First-principles data

Task: estimate the DFT-r2SCAN result for Mn₆Mo₃TiGe₂ (space group P3m1).
Answer: density 8.27 g/cm³, energy above competing phases 120 meV/atom, cohesive energy 4.14 eV/atom and states at Fermi level 0.95 per eV per atom

Task: estimate the DFT-r2SCAN result for Bi₄Zn₃Ba₃ (space group C2/c).
Answer: density 7.03 g/cm³, energy above competing phases 18 meV/atom and cohesive energy 2.67 eV/atom

Q: What does DFT-r2SCAN give for Hf₂TeBr₂ (space group P6₃/mmc)?
A: The density is 8.54 g/cm³, the energy above competing phases is 89 meV/atom, the cohesive energy is 4.59 eV/atom and the states at Fermi level is 0.04 per eV per atom.

Q: What does DFT-r2SCAN give for Hf₅Mg₃B₈ (space group P6̄m2)?
A: The density is 8.41 g/cm³, the energy above competing phases is 10 meV/atom, the cohesive energy is 6.20 eV/atom and the states at Fermi level is 0.15 per eV per atom.

Task: estimate the DFT-r2SCAN result for Sr3CoNbN4 (space group P212121).
Answer: density 4.91 g/cm³, energy above competing phases 128 meV/atom and cohesive energy 4.90 eV/atom

Q: What does DFT-r2SCAN give for Pd5C3Bi (space group C2)?
A: The density is 10.00 g/cm³, the energy above competing phases is 37 meV/atom, the cohesive energy is 5.16 eV/atom and the states at Fermi level is 0.38 per eV per atom.

Task: estimate the r2SCAN+rVV10 result for Au2SbSe3 (space group C2/m).
Answer: density 8.30 g/cm³, energy above competing phases 60 meV/atom and cohesive energy 3.19 eV/atom

Task: estimate the DFT-r2SCAN result for cubic perovskite barium cobaltate.
Answer: density 6.74 g/cm³, energy above competing phases 194 meV/atom, cohesive energy 4.92 eV/atom and states at Fermi level 0.51 per eV per atom
When BaCoO3 (BaNiO3 type, P63/mmc) is measured, the density is 6.1 g/cm³.

Q: What does DFT-r2SCAN give for W₂LaN₃ (space group P4/mmm)?
A: The density is 11.39 g/cm³, the energy above competing phases is 17 meV/atom, the cohesive energy is 6.70 eV/atom and the states at Fermi level is 0.24 per eV per atom.

Task: estimate the DFT-r2SCAN result for Cu3Si (space group I4/mmm) (no spin).
Answer: density 7.83 g/cm³, cohesive energy 4.13 eV/atom and states at Fermi level 0.229 per eV per atom

Task: estimate the DFT-r2SCAN result for WCrTc2 (space group Fm-3m).
Answer: density 12.42 g/cm³, energy above competing phases 45 meV/atom, cohesive energy 5.95 eV/atom and states at Fermi level 0.80 per eV per atom

Q: What does DFT-r2SCAN give for BaCu3 (space group R-3m) (no spin)?
A: The density is 6.00 g/cm³, the cohesive energy is 3.37 eV/atom and the states at Fermi level is 0.595 per eV per atom.

Q: What does r2SCAN+rVV10 give for AlRu₃Sb₄ (space group P2/m)?
A: The density is 8.78 g/cm³, the energy above competing phases is 74 meV/atom, the cohesive energy is 4.70 eV/atom and the states at Fermi level is 0.17 per eV per atom.

Task: estimate the DFT-r2SCAN result for NbTa₂LaN₆ (space group P2₁/c).
Answer: density 8.61 g/cm³ and energy above competing phases -4 meV/atom

Task: estimate the DFT-r2SCAN result for CuGa2Si2 (space group P-3m1).
Answer: density 4.48 g/cm³, energy above competing phases 137 meV/atom, cohesive energy 3.70 eV/atom and states at Fermi level 0.18 per eV per atom

Q: What does r2SCAN+U+rVV10 give for MgGeTeO₆ (space group P4₂nm)?
A: The density is 5.79 g/cm³.